Relaxed structures from a DFT study of these cases:
- an O vacancy with added H near the interface of amorphous SiO2 on amorphous InGaZnO4
- an O vacancy near the interface of amorphous SiO2 on amorphous InGaZnO4

They can include metastable forms and reference structures, such as a clean host or a free molecule. Learned potentials proposed many of the starting structures, and made any amorphous part.

A periodic cell (Ga20HIn20O149Si35Zn20, charge +2, net moment 1 μB), relaxed in r2SCAN:
245
Lattice="11 0 0 0 11 0 0 0 26.3236" pbc="T T T"
O 6.835 4.605 0.039
Si 9.062 10.006 0.084
O 6.701 1.912 0.405
O 1.624 7.495 0.402
O 4.609 3.72 0.516
O 9.572 0.415 0.559
Zn 8.83 2.119 0.607
Ga 6.205 0.191 0.709
Zn 0.329 5.822 0.705
O 2.156 10.505 0.749
O 2.164 2.64 0.753
In 5.183 5.785 0.765
O 9.41 6.09 1.064
O 6.25 7.588 1.278
O 9.464 8.916 1.291
Ga 1.82 8.864 1.643
H 9.938 9.372 2.001
Zn 2.929 3.995 2.087
In 2.048 1.14 2.19
O 9.024 3.211 2.193
In 8.085 7.087 2.215
O 0.963 4.78 2.312
O 6.129 10.676 2.464
Zn 5.187 8.929 2.587
O 4.352 5.352 2.653
O 3.276 8.375 2.654
Ga 10.684 3.467 2.879
O 0.32 1.741 3.134
O 0.847 9.562 3.062
O 5.998 2.731 3.155
O 3.484 10.975 3.214
Zn 7.871 2.402 3.484
O 3.007 2.628 3.495
Ga 5.648 4.446 3.712
O 7.164 5.587 3.754
O 8.196 8.468 3.757
Zn 3.846 6.91 3.855
Zn 7.498 10.228 3.92
In 5.096 1.054 4.012
Ga 2.377 9.838 4.137
O 8.596 0.779 4.279
Zn 0.808 5.608 4.282
O 5.341 8.05 4.383
O 10.415 4.247 4.587
In 10.152 8.019 4.593
In 10.658 0.564 4.748
O 2.548 6.038 4.924
Ga 2.618 2.15 5.238
Zn 6.984 7.365 5.162
O 1.784 0.458 5.319
O 6.207 10.778 5.286
O 4.899 4.543 5.404
In 8.482 4.822 5.389
O 7.349 3.081 5.537
O 2.828 8.915 5.611
O 10.644 9.695 5.646
O 8.761 6.828 5.813
O 4.319 1.792 5.869
O 0.333 6.833 6.008
Zn 5.097 9.236 6.033
O 1.927 3.528 6.303
Ga 3.304 4.911 6.327
In 7.979 1.189 6.428
O 10.164 1.731 6.409
Ga 2.03 7.454 6.469
Zn 10.926 3.509 6.583
Ga 5.735 3.478 6.732
O 6.333 7.91 7.052
O 9.493 4.696 7.307
In 2.086 10.4 7.254
O 3.187 6.366 7.428
O 8.311 10.426 7.446
Ga 10.08 6.542 7.453
Zn 10.167 9.673 7.546
O 6.183 1.788 7.601
O 6.675 4.888 7.619
O 4.282 10.105 7.595
Ga 4.545 0.932 7.683
O 4.074 3.833 7.862
O 1.586 8.512 8.014
Ga 7.623 8.818 8.008
O 2.754 1.25 8.076
O 9.311 8.028 8.25
Ga 2.412 2.999 8.43
Zn 5.693 6.594 8.428
Zn 10.347 1.497 8.495
O 8.515 2.187 8.495
O 0.385 10.87 8.452
Ga 7.996 4.014 8.639
O 0.547 3.179 8.729
O 0.463 6.043 8.685
In 2.304 6.967 9.375
Ga 6.814 1.488 9.452
O 4.351 7.662 9.516
O 5.021 0.731 9.676
Ga 10.796 4.643 9.664
O 6.908 9.142 9.673
In 4.804 9.622 9.839
O 6.628 3.32 9.92
Zn 4.842 4.099 9.864
O 8.968 4.95 9.917
Zn 0.908 9.722 10.072
O 3.117 3.031 10.209
O 6.283 6.127 10.407
O 3.503 5.548 10.554
O 2.838 10.157 10.757
O 10.294 10.485 10.84
O 7.631 0.737 10.905
In 3.134 1.158 11.04
O 1.357 8.034 11.019
In 8.375 9.718 11.035
Ga 7.933 5.879 11.215
O 0.543 5.007 11.311
Ga 4.775 6.749 11.325
O 9.749 2.591 11.418
Zn 2.362 4.279 11.518
O 8.947 7.348 11.669
Ga 10.571 0.997 11.899
In 7.718 2.671 11.876
O 1.272 1.7 11.987
O 4.777 8.55 12.025
O 5.66 2.55 12.336
In 0.126 6.956 12.328
Zn 10.554 3.905 12.621
O 7.587 4.681 12.577
In 2.696 8.972 12.743
O 7.593 9.518 12.942
O 3.574 1.143 13.1
O 4.557 5.769 13.065
O 2.179 6.912 13.346
O 9.896 0.104 13.423
O 2.446 4.216 13.449
Si 5.088 1.578 13.544
O 5.91 0.176 13.642
O 10.223 5.561 13.639
Zn 8.503 7.896 13.587
Ga 5.745 9.232 13.551
O 10.403 8.44 13.67
O 1.349 10.218 13.716
Zn 7.879 0.228 13.92
In 5.939 4.27 13.906
Si 3.102 5.674 13.885
In 1.893 2.111 14.036
O 8.193 2.148 14.036
O 10.832 2.729 14.131
Si 10.823 9.933 14.134
O 6.572 7.739 14.377
O 4.045 9.245 14.498
O 5.083 2.581 14.783
Si 9.451 2.606 14.988
Si 9.741 5.517 15.187
O 8.617 6.703 15.384
O 9.082 4.088 15.537
O 3.396 5.695 15.473
O 6.347 5.31 15.564
Si 6.958 6.759 15.622
O 10.367 10.069 15.7
O 2.03 2.074 16.02
O 0.009 5.772 16.133
Si 4.014 9.733 16.068
O 9.717 1.598 16.219
O 5.36 10.616 16.228
O 7.878 10.826 16.374
O 2.711 10.576 16.483
Si 9.492 0.052 16.636
Si 3.555 5.159 17.006
O 6.612 7.457 17.032
O 4.352 3.778 17.054
O 4.177 8.508 17.094
Si 6.488 0.221 17.188
Si 2.425 1.041 17.166
O 6.285 1.817 17.335
O 2.054 4.994 17.617
Si 0.541 5.562 17.633
Si 4.944 2.56 17.906
Si 5.22 7.546 17.866
O 3.765 1.452 18.006
O 4.416 6.156 17.957
O 9.864 10.794 18.173
O 1.234 0.929 18.264
O 0.529 7.036 18.312
O 10.542 4.583 18.466
O 6.457 10.559 18.665
Si 10.859 0.726 19.065
O 10.012 2.094 19.29
O 5.697 8.122 19.315
O 5.395 3.119 19.371
O 2.571 8.19 19.598
Si 10.303 3.61 19.734
Si 1.157 7.407 19.738
Si 5.859 9.656 19.86
O 4.345 10.034 20.331
O 3.131 3.939 20.363
O 0.163 0.023 20.485
O 1.428 6.033 20.541
O 0.642 3.517 20.619
Si 4.718 3.87 20.61
O 0.162 8.371 20.577
O 9.13 4.188 20.73
O 5.195 5.415 20.795
Si 3.311 8.911 20.854
Si 1.794 4.541 21.005
O 6.762 9.841 21.187
Si 0.568 9.738 21.362
O 4.029 7.731 21.733
O 2.156 9.663 21.71
O 5.021 3.075 21.989
Si 4.978 6.455 22.007
Si 8.838 3.996 22.305
O 6.462 6.952 22.383
O 7.602 3 22.537
O 1.927 4.61 22.612
Si 6.714 10.376 22.729
O 10.799 9.804 22.777
O 6.07 0.857 22.86
O 8.88 7.997 22.899
Si 6.139 2.455 22.964
O 10.186 3.513 23.058
O 8.472 5.393 23.139
O 8.276 10.547 23.187
O 4.343 5.61 23.276
Si 7.786 6.881 23.252
Si 9.406 9.435 23.458
O 5.933 9.358 23.691
Si 2.878 5.114 23.781
O 2.22 6.463 24.449
O 5.812 2.936 24.492
Si 10.55 3.505 24.634
O 2.926 3.857 24.823
O 0.725 2.433 24.894
O 7.452 6.959 24.867
O 2.769 9.183 24.973
O 2.971 1.055 25.12
O 9.656 9.336 25.066
O 10.852 4.999 25.273
O 9.123 3.192 25.379
Si 2.703 7.614 25.449
Si 2.246 2.511 25.45
In 6.04 8.496 25.505
In 8.655 5.304 25.634
Si 3.166 10.571 25.763
O 4.249 7.261 25.897
Si 5.95 3.23 26.07
O 7.41 9.983 26.286
O 4.724 10.361 26.251

A periodic cell (Ga20HIn20O149Si35Zn20, net moment 1 μB), relaxed in r2SCAN:
245
Lattice="11 0 0 0 11 0 0 0 26.3236" pbc="T T T"
Si 9.353 10.027 0.146
O 7.671 9.863 0.235
O 6.808 1.855 0.322
O 1.537 7.565 0.358
O 9.789 0.499 0.489
O 4.68 3.637 0.537
Zn 8.882 2.118 0.626
Zn 0.439 5.887 0.626
Ga 6.334 0.136 0.697
O 2.1 10.443 0.74
O 2.139 2.576 0.782
In 5.29 5.723 0.824
O 9.527 6.122 1.078
O 6.479 7.439 1.122
O 10.068 8.976 1.224
Ga 1.025 9.024 1.591
In 8.406 7.611 1.874
Zn 2.893 3.919 2.074
In 1.895 1.049 2.226
O 9.01 3.235 2.191
O 0.985 4.846 2.269
O 6.191 10.925 2.479
O 4.208 5.369 2.614
Ga 10.626 3.666 2.903
O 2.084 8.248 2.959
O 0.697 10.402 3.026
Zn 5.024 9.489 3.113
O 5.963 2.876 3.176
O 3.497 10.761 3.219
O 0.449 2.107 3.366
H 10.616 7.167 3.396
O 3.127 2.473 3.46
Zn 7.811 2.515 3.501
Zn 3.456 6.979 3.562
O 8.086 8.566 3.684
Ga 5.523 4.564 3.754
In 4.96 1.218 3.948
O 7.011 5.642 3.904
Zn 7.452 10.351 4.019
Zn 0.672 5.932 4.064
Ga 2.142 9.791 4.107
O 4.996 7.975 4.219
O 8.534 0.891 4.343
In 10.647 0.637 4.64
O 10.29 4.527 4.566
In 9.879 8.119 4.801
O 2.364 6.13 4.937
Zn 6.745 7.37 4.923
O 5.811 10.591 5.045
Ga 2.556 2.204 5.226
O 1.775 0.538 5.36
O 4.759 4.591 5.432
In 8.333 4.966 5.451
O 7.277 3.146 5.599
O 10.702 9.774 5.638
O 2.681 8.998 5.681
O 4.295 1.903 5.918
O 8.522 6.991 5.92
Zn 4.817 9.158 6.013
O 0.165 6.982 6.144
O 1.875 3.577 6.289
Ga 3.164 5.004 6.27
O 10.21 1.856 6.358
Zn 10.873 3.686 6.379
In 8.077 1.37 6.484
Ga 1.883 7.528 6.51
Ga 5.617 3.476 6.715
O 6.142 7.906 6.929
O 8.197 10.382 7.08
In 1.993 10.482 7.24
O 9.44 4.785 7.328
O 3.023 6.398 7.441
Zn 10.052 9.799 7.513
O 6.168 1.759 7.623
O 6.604 4.891 7.635
Ga 9.999 6.633 7.578
O 4.202 10.132 7.627
Ga 4.503 0.947 7.662
Ga 7.495 8.831 7.791
O 4.028 3.903 7.9
O 2.727 1.284 8.144
O 1.563 8.606 8.155
O 9.197 8.156 8.3
Zn 10.426 1.659 8.42
Ga 2.407 3.051 8.446
Zn 5.652 6.578 8.365
O 0.288 10.949 8.427
O 8.529 2.218 8.491
Ga 7.961 4.034 8.622
O 0.568 3.265 8.763
O 0.355 6.161 8.825
In 2.291 6.965 9.404
Ga 6.755 1.472 9.464
O 4.357 7.627 9.497
O 6.85 9.241 9.487
O 4.984 0.737 9.713
Ga 10.777 4.668 9.698
Zn 4.826 4.108 9.834
In 4.745 9.615 9.752
O 6.616 3.313 9.925
O 8.941 4.893 9.957
Zn 0.912 9.642 9.969
O 3.122 3.036 10.243
O 6.301 6.145 10.42
O 3.494 5.554 10.582
O 2.823 10.126 10.742
In 8.372 9.63 10.847
O 10.318 10.359 10.844
O 7.669 0.718 10.868
In 3.139 1.132 10.996
O 1.383 8.007 11.083
Ga 7.932 5.866 11.227
O 0.548 4.974 11.35
Ga 4.783 6.74 11.314
O 9.787 2.535 11.42
Zn 2.375 4.269 11.539
O 8.98 7.317 11.647
Ga 10.587 0.91 11.832
In 7.756 2.69 11.816
O 1.279 1.623 11.985
O 4.766 8.519 12.027
O 5.721 2.514 12.35
In 0.143 6.914 12.351
Zn 10.591 3.84 12.637
O 7.604 4.666 12.591
In 2.695 8.944 12.716
O 7.569 9.484 12.769
O 3.613 1.116 13.071
O 4.575 5.741 13.077
O 9.93 0.067 13.406
O 2.189 6.879 13.391
Si 5.121 1.545 13.54
O 2.468 4.18 13.471
Zn 8.515 7.927 13.527
Ga 5.761 9.212 13.512
Zn 7.919 0.221 13.646
O 10.232 5.51 13.65
O 5.944 0.142 13.663
O 10.407 8.404 13.691
O 1.374 10.176 13.754
In 5.956 4.236 13.898
Si 3.122 5.641 13.897
In 1.913 2.044 14.008
O 8.224 2.113 14
Si 10.84 9.899 14.14
O 10.864 2.692 14.164
O 6.667 7.781 14.387
O 4.085 9.219 14.503
O 5.107 2.545 14.783
Si 9.462 2.555 14.981
Si 9.757 5.465 15.195
O 8.66 6.663 15.422
O 9.086 4.037 15.539
O 6.354 5.327 15.531
O 3.429 5.667 15.487
Si 7.009 6.754 15.616
O 10.382 10.039 15.702
O 2.11 2.042 15.989
O 0.041 5.697 16.136
Si 4.058 9.695 16.071
O 9.706 1.553 16.223
O 5.392 10.582 16.276
O 2.755 10.539 16.494
O 7.909 10.741 16.487
Si 9.509 0.007 16.653
O 4.412 3.75 17.047
Si 3.604 5.125 17.008
O 6.647 7.436 17.033
Si 2.487 1.019 17.145
O 4.202 8.462 17.095
Si 6.522 0.18 17.238
O 6.335 1.783 17.361
O 2.106 4.95 17.625
Si 0.59 5.51 17.63
Si 4.994 2.537 17.91
Si 5.257 7.513 17.867
O 3.814 1.431 18.005
O 4.465 6.116 17.969
O 1.294 0.936 18.236
O 9.951 10.751 18.178
O 0.579 6.99 18.301
O 10.606 4.534 18.479
O 6.463 10.553 18.734
Si 10.938 0.699 19.05
O 10.081 2.054 19.29
O 5.736 8.086 19.317
O 5.422 3.115 19.373
O 2.62 8.102 19.62
Si 10.373 3.564 19.75
Si 1.177 7.368 19.739
Si 5.885 9.607 19.9
O 3.181 4.017 20.369
O 4.366 9.968 20.358
O 0.286 0.016 20.465
O 0.188 8.377 20.528
O 0.711 3.478 20.642
Si 4.762 3.864 20.624
O 1.376 6.01 20.585
O 9.175 4.121 20.711
O 5.315 5.376 20.853
Si 3.353 8.826 20.879
Si 1.828 4.539 21.05
O 6.773 9.748 21.24
Si 0.626 9.715 21.344
O 2.199 9.579 21.725
O 4.08 7.659 21.758
O 5.019 3.011 21.973
Si 5.055 6.407 22.07
Si 8.87 3.967 22.292
O 7.601 3.006 22.523
O 6.51 6.964 22.455
O 1.989 4.609 22.649
O 10.85 9.817 22.739
O 6.109 0.818 22.813
Si 6.779 10.347 22.764
O 8.939 8.021 22.882
Si 6.152 2.416 22.951
O 10.207 3.453 23.041
O 8.554 5.398 23.036
O 8.35 10.576 23.143
O 4.409 5.551 23.318
Si 7.885 6.868 23.257
Si 9.468 9.457 23.445
Si 2.934 5.088 23.847
O 6.08 9.37 23.822
O 5.795 2.861 24.468
O 2.309 6.443 24.508
Si 10.599 3.478 24.618
O 0.781 2.404 24.858
O 2.965 3.814 24.864
O 7.609 6.925 24.866
O 2.87 9.157 24.986
O 9.761 9.401 25.031
O 3.032 1.01 25.18
O 10.905 4.976 25.23
O 9.181 3.175 25.377
Si 2.28 2.456 25.484
Si 2.731 7.615 25.542
In 6.123 8.425 25.602
In 8.721 5.27 25.718
Si 3.208 10.517 25.845
Si 5.992 3.165 26.045
O 4.255 7.234 26.038
O 6.874 4.539 26.273
O 4.793 10.328 26.317

A periodic cell (Ga20HIn20O149Si35Zn20, charge +2, net moment 1 μB), relaxed in r2SCAN:
245
Lattice="11 0 0 0 11 0 0 0 26.3236" pbc="T T T"
O 6.821 4.628 0.068
Si 9.059 10.014 0.087
O 6.676 1.931 0.408
O 1.638 7.45 0.368
O 4.585 3.752 0.515
O 9.585 0.418 0.566
Zn 8.812 2.11 0.58
Ga 6.184 0.202 0.688
O 2.177 2.568 0.73
Zn 0.372 5.812 0.688
O 2.175 10.435 0.746
In 5.166 5.833 0.822
O 9.453 6.055 1.094
O 6.319 7.585 1.251
O 9.431 8.912 1.29
Ga 1.993 8.769 1.664
H 10.063 9.275 1.928
Zn 3.003 3.915 2.036
In 2.042 1.068 2.154
O 9.038 3.178 2.185
In 8.13 7.099 2.21
O 1.005 4.728 2.299
O 3.53 8.08 2.301
O 6.087 10.706 2.455
Zn 5.233 8.927 2.577
O 4.37 5.293 2.69
Ga 10.704 3.445 2.852
O 0.341 1.71 3.144
O 0.908 9.317 3.059
O 5.979 2.703 3.181
O 3.385 10.821 3.256
Zn 7.844 2.388 3.442
O 3.059 2.518 3.458
Ga 5.668 4.424 3.741
O 7.172 5.579 3.763
Zn 3.852 6.91 3.825
O 8.178 8.482 3.767
Zn 7.458 10.232 3.929
In 5.009 1.021 3.986
O 8.549 0.794 4.288
Zn 0.838 5.578 4.256
Ga 2.147 9.951 4.306
O 5.334 8.058 4.394
O 10.433 4.23 4.566
In 10.147 8.01 4.564
In 10.581 0.636 4.786
O 2.55 6.072 4.92
Ga 2.6 2.175 5.224
Zn 6.976 7.366 5.163
O 6.166 10.796 5.282
O 1.71 0.511 5.391
O 4.88 4.531 5.421
In 8.512 4.823 5.353
O 7.327 3.123 5.563
O 2.814 8.932 5.624
O 10.72 9.708 5.571
O 8.759 6.831 5.808
O 4.268 1.752 5.869
O 0.323 6.843 5.994
Zn 5.07 9.243 6.022
O 1.909 3.558 6.257
Ga 3.29 4.93 6.33
In 7.917 1.218 6.43
O 10.108 1.779 6.436
Ga 2.014 7.466 6.463
Zn 10.926 3.534 6.606
Ga 5.741 3.527 6.761
O 6.329 7.93 7.055
O 9.474 4.708 7.306
In 2.099 10.411 7.335
O 8.336 10.42 7.347
O 3.163 6.382 7.432
Ga 10.069 6.553 7.44
Zn 10.19 9.673 7.482
O 6.152 1.827 7.614
O 4.278 10.121 7.609
Ga 4.529 0.954 7.675
O 6.648 4.922 7.672
O 4.042 3.848 7.87
O 1.558 8.518 8.022
Ga 7.632 8.846 7.983
O 2.746 1.266 8.126
O 9.32 8.055 8.227
Zn 5.707 6.631 8.45
Zn 10.311 1.502 8.507
O 8.483 2.196 8.518
Ga 2.406 3.017 8.468
O 0.354 10.88 8.451
O 0.54 3.195 8.727
Ga 7.987 4.033 8.653
O 0.453 6.053 8.679
In 2.297 6.978 9.377
Ga 6.788 1.517 9.482
O 4.346 7.681 9.521
O 6.92 9.194 9.647
O 5.013 0.747 9.688
Ga 10.79 4.663 9.669
In 4.808 9.639 9.844
O 6.615 3.346 9.942
Zn 4.835 4.126 9.873
O 8.964 4.965 9.928
Zn 0.881 9.726 10.086
O 3.118 3.051 10.236
O 6.288 6.168 10.429
O 3.502 5.569 10.561
O 2.824 10.167 10.746
O 10.283 10.51 10.847
O 7.62 0.758 10.925
In 3.126 1.166 11.043
O 1.351 8.043 11.024
In 8.366 9.74 11.043
Ga 7.933 5.894 11.232
O 0.543 5.021 11.314
Ga 4.771 6.769 11.338
O 9.748 2.607 11.425
Zn 2.364 4.303 11.536
O 8.95 7.364 11.675
Ga 10.568 1.014 11.914
In 7.72 2.688 11.898
O 1.27 1.715 11.995
O 4.774 8.573 12.028
In 0.124 6.967 12.337
O 5.66 2.564 12.352
Zn 10.561 3.915 12.629
O 7.582 4.697 12.592
In 2.694 8.987 12.746
O 7.59 9.531 12.949
O 3.572 1.146 13.101
O 4.551 5.785 13.072
O 9.891 0.114 13.433
O 2.176 6.928 13.355
O 2.442 4.233 13.464
Si 5.083 1.586 13.552
O 10.222 5.569 13.643
Zn 8.502 7.91 13.593
Ga 5.744 9.243 13.561
O 5.908 0.188 13.653
O 10.403 8.451 13.677
O 1.347 10.233 13.714
Zn 7.875 0.238 13.938
In 5.927 4.279 13.916
Si 3.099 5.691 13.898
In 1.897 2.122 14.044
O 8.193 2.158 14.05
O 10.832 2.734 14.137
Si 10.823 9.945 14.14
O 6.571 7.745 14.377
O 4.044 9.246 14.504
O 5.063 2.591 14.79
Si 9.454 2.614 15
Si 9.743 5.527 15.192
O 8.619 6.713 15.386
O 9.088 4.097 15.547
O 3.402 5.71 15.483
O 6.35 5.317 15.57
Si 6.959 6.767 15.625
O 10.374 10.078 15.707
O 2.028 2.081 16.026
O 0.015 5.787 16.132
Si 4.016 9.736 16.075
O 9.72 1.604 16.229
O 5.365 10.615 16.228
O 7.882 10.83 16.375
O 2.713 10.582 16.483
Si 9.495 0.057 16.643
Si 3.56 5.169 17.016
O 6.614 7.469 17.032
O 4.354 3.786 17.061
O 4.178 8.515 17.105
Si 6.49 0.225 17.189
Si 2.427 1.045 17.17
O 6.286 1.821 17.324
O 2.058 5.006 17.621
Si 0.542 5.567 17.635
Si 4.949 2.563 17.905
Si 5.227 7.554 17.874
O 3.77 1.455 18.004
O 4.425 6.162 17.965
O 9.869 10.787 18.178
O 1.238 0.928 18.266
O 0.523 7.036 18.323
O 10.544 4.574 18.451
O 6.454 10.568 18.666
Si 10.865 0.721 19.069
O 10.01 2.085 19.284
O 5.712 8.129 19.32
O 5.408 3.111 19.371
O 2.575 8.173 19.609
Si 10.311 3.602 19.721
Si 1.154 7.401 19.75
Si 5.863 9.664 19.866
O 3.149 3.965 20.34
O 4.345 10.023 20.336
O 0.177 0.021 20.488
O 0.66 3.498 20.588
Si 4.731 3.869 20.607
O 1.41 6.024 20.552
O 0.165 8.372 20.586
O 9.144 4.185 20.718
O 5.236 5.405 20.796
Si 3.319 8.893 20.862
Si 1.8 4.53 20.991
O 6.766 9.868 21.188
Si 0.579 9.737 21.37
O 4.039 7.711 21.736
O 2.167 9.651 21.718
O 5.007 3.06 21.985
Si 4.993 6.436 22.013
Si 8.841 4.001 22.292
O 6.466 6.948 22.411
O 7.587 3.027 22.521
O 1.931 4.566 22.597
Si 6.729 10.393 22.735
O 10.814 9.813 22.785
O 6.08 0.871 22.891
O 8.884 8.018 22.885
Si 6.134 2.471 22.971
O 10.18 3.493 23.046
O 8.503 5.405 23.112
Si 7.811 6.884 23.248
O 8.295 10.571 23.176
O 4.346 5.566 23.256
Si 9.413 9.45 23.456
O 5.964 9.362 23.692
Si 2.886 5.063 23.766
O 2.229 6.41 24.433
O 5.811 2.972 24.495
Si 10.533 3.493 24.624
O 2.92 3.793 24.796
O 0.692 2.406 24.898
O 7.501 6.958 24.867
O 2.78 9.136 24.948
O 2.926 0.995 25.081
O 9.65 9.352 25.064
O 10.847 4.979 25.27
Si 2.224 2.457 25.422
O 9.096 3.193 25.363
Si 2.724 7.564 25.425
In 6.063 8.48 25.496
In 8.656 5.303 25.663
Si 3.161 10.524 25.738
O 4.287 7.219 25.823
Si 5.934 3.264 26.077
O 4.724 10.357 26.219
O 7.408 10.001 26.292

A periodic cell (Ga20HIn20O149Si35Zn20, charge +1), relaxed in r2SCAN:
245
Lattice="11 0 0 0 11 0 0 0 26.3236" pbc="T T T"
O 6.836 4.59 0.004
Si 9.106 10.031 0.079
O 6.724 1.918 0.408
O 1.594 7.551 0.372
O 9.63 0.452 0.509
O 4.618 3.72 0.536
Zn 8.849 2.14 0.62
Ga 6.224 0.193 0.69
Zn 0.349 5.844 0.679
O 2.227 10.495 0.695
O 2.2 2.529 0.752
In 5.214 5.787 0.796
O 9.441 6.125 1.042
O 6.362 7.505 1.168
O 9.552 8.973 1.302
Ga 1.711 8.925 1.622
H 9.934 9.47 2.041
Zn 2.965 3.918 2.05
In 1.982 1.035 2.213
O 9.049 3.256 2.181
O 1.016 4.761 2.232
In 8.141 7.156 2.206
O 6.1 10.77 2.456
O 4.319 5.373 2.661
O 3.054 8.387 2.754
Zn 4.857 9.29 2.833
Ga 10.701 3.546 2.896
O 0.875 10.007 2.918
O 0.363 1.857 3.214
O 6.003 2.833 3.15
O 3.542 10.895 3.297
O 3.078 2.527 3.464
Zn 7.866 2.488 3.467
Ga 5.638 4.532 3.74
O 7.139 5.667 3.769
O 8.12 8.519 3.757
Zn 3.768 6.912 3.859
Zn 7.46 10.277 3.908
In 5.06 1.189 4.01
Zn 0.713 5.902 4.01
O 8.549 0.845 4.243
Ga 2.268 9.861 4.185
O 5.221 8.121 4.391
In 10.15 7.916 4.532
O 10.414 4.378 4.568
In 10.61 0.589 4.707
O 2.431 6.068 4.918
Zn 6.938 7.442 5.107
Ga 2.575 2.168 5.219
O 1.745 0.49 5.334
O 6.156 10.857 5.259
O 4.844 4.604 5.415
In 8.478 4.912 5.388
O 7.316 3.174 5.549
O 10.589 9.691 5.527
O 2.692 8.954 5.676
O 4.273 1.849 5.895
O 8.688 6.903 5.863
Zn 5.08 9.294 6.034
O 0.253 6.927 6.192
O 10.124 1.81 6.347
O 1.898 3.527 6.299
Ga 3.211 4.954 6.286
In 7.937 1.256 6.39
Zn 10.899 3.604 6.479
Ga 1.937 7.49 6.546
Ga 5.687 3.541 6.744
O 6.286 7.947 7.033
O 9.463 4.738 7.333
In 2.065 10.439 7.27
O 3.098 6.367 7.443
Zn 10.106 9.707 7.416
O 8.255 10.463 7.368
Ga 10.032 6.597 7.548
O 6.159 1.842 7.598
O 4.27 10.143 7.586
Ga 4.531 0.972 7.681
O 6.632 4.921 7.671
O 4.036 3.873 7.87
Ga 7.588 8.858 7.963
O 2.744 1.259 8.135
O 1.629 8.579 8.169
O 9.273 8.114 8.309
Zn 10.346 1.552 8.398
Ga 2.396 3.022 8.427
Zn 5.713 6.609 8.433
O 0.311 10.893 8.366
O 8.499 2.202 8.474
Ga 7.992 4.03 8.629
O 0.542 3.204 8.726
O 0.405 6.103 8.813
Ga 6.822 1.488 9.44
In 2.315 6.935 9.417
O 4.367 7.639 9.516
O 6.882 9.169 9.638
O 5.035 0.734 9.671
Ga 10.794 4.63 9.698
Zn 4.84 4.092 9.843
In 4.781 9.617 9.798
O 6.629 3.317 9.93
O 8.963 4.909 9.953
Zn 0.906 9.633 9.961
O 3.119 3.029 10.214
O 6.314 6.147 10.437
O 3.526 5.536 10.583
O 2.841 10.14 10.727
O 10.335 10.412 10.821
O 7.668 0.728 10.885
In 3.134 1.139 11.003
In 8.398 9.68 10.964
O 1.391 8.013 11.075
Ga 7.95 5.863 11.24
O 0.563 4.965 11.346
Ga 4.798 6.739 11.339
O 9.777 2.557 11.422
Zn 2.388 4.257 11.541
O 8.983 7.321 11.677
Ga 10.593 0.943 11.847
In 7.745 2.675 11.849
O 1.284 1.662 11.984
O 4.771 8.53 12.033
In 0.146 6.918 12.346
O 5.7 2.526 12.351
Zn 10.59 3.853 12.642
O 7.604 4.662 12.599
In 2.693 8.949 12.724
O 7.593 9.492 12.872
O 3.599 1.118 13.071
O 4.575 5.748 13.086
O 9.919 0.073 13.394
O 2.191 6.88 13.38
Si 5.106 1.55 13.54
O 2.473 4.179 13.471
Ga 5.755 9.213 13.538
Zn 8.521 7.901 13.574
O 5.929 0.149 13.652
O 10.238 5.52 13.651
O 10.423 8.414 13.685
O 1.371 10.202 13.735
Zn 7.906 0.217 13.792
In 5.952 4.237 13.909
Si 3.119 5.644 13.902
In 1.911 2.053 14.027
O 8.215 2.12 14.025
Si 10.84 9.913 14.13
O 10.856 2.695 14.162
O 6.617 7.752 14.392
O 4.061 9.22 14.499
O 5.086 2.547 14.785
Si 9.461 2.571 14.994
Si 9.752 5.48 15.194
O 8.64 6.674 15.397
O 9.086 4.053 15.544
O 3.413 5.667 15.492
O 6.354 5.303 15.555
Si 6.984 6.743 15.623
O 10.374 10.057 15.692
O 2.059 2.026 16.012
O 0.022 5.726 16.144
Si 4.033 9.695 16.069
O 9.708 1.57 16.234
O 5.369 10.587 16.247
O 7.889 10.774 16.421
O 2.727 10.528 16.499
Si 9.495 0.019 16.642
Si 3.576 5.129 17.019
O 6.637 7.426 17.043
O 4.371 3.746 17.065
O 4.197 8.465 17.091
Si 6.501 0.188 17.205
Si 2.449 1 17.165
O 6.303 1.787 17.345
O 2.075 4.965 17.634
Si 0.557 5.522 17.642
Si 4.961 2.526 17.913
Si 5.242 7.512 17.871
O 3.785 1.416 18.009
O 4.441 6.121 17.973
O 9.9 10.749 18.172
O 1.262 0.899 18.267
O 0.536 6.997 18.322
O 10.565 4.539 18.477
O 6.455 10.54 18.69
Si 10.888 0.684 19.063
O 10.041 2.05 19.29
O 5.713 8.093 19.322
O 5.402 3.081 19.383
O 2.581 8.15 19.605
Si 10.32 3.564 19.742
Si 1.165 7.369 19.747
Si 5.868 9.624 19.877
O 4.351 9.993 20.345
O 3.135 3.904 20.373
O 0.194 10.985 20.484
O 0.65 3.484 20.642
Si 4.721 3.827 20.624
O 1.432 5.997 20.552
O 0.172 8.337 20.585
O 9.126 4.121 20.719
O 5.204 5.368 20.815
Si 3.322 8.865 20.864
Si 1.804 4.509 21.026
O 6.767 9.808 21.205
Si 0.585 9.703 21.37
O 4.037 7.684 21.739
O 2.171 9.618 21.721
O 5.016 3.021 21.997
Si 4.995 6.415 22.023
Si 8.839 3.959 22.3
O 6.48 6.93 22.365
O 7.593 2.976 22.554
O 1.95 4.591 22.629
O 10.819 9.785 22.782
Si 6.735 10.34 22.751
O 6.079 0.817 22.882
O 8.901 7.987 22.874
Si 6.134 2.417 22.983
O 10.188 3.473 23.05
O 8.498 5.378 23.079
Si 7.814 6.858 23.224
O 8.302 10.535 23.181
O 4.364 5.578 23.298
Si 9.423 9.415 23.459
O 5.989 9.308 23.721
Si 2.893 5.093 23.81
O 5.784 2.896 24.502
O 2.242 6.448 24.468
Si 10.557 3.498 24.628
O 2.927 3.834 24.848
O 7.497 6.929 24.831
O 0.728 2.422 24.897
O 2.81 9.172 24.918
O 2.988 1.034 25.044
O 9.672 9.32 25.067
O 10.863 4.996 25.245
Si 2.253 2.467 25.449
O 9.129 3.194 25.373
Si 2.718 7.622 25.453
In 6.095 8.457 25.55
In 8.665 5.303 25.652
Si 3.213 10.56 25.704
O 4.242 7.261 25.937
Si 5.95 3.223 26.075
O 4.767 10.367 26.2
O 7.457 9.996 26.306
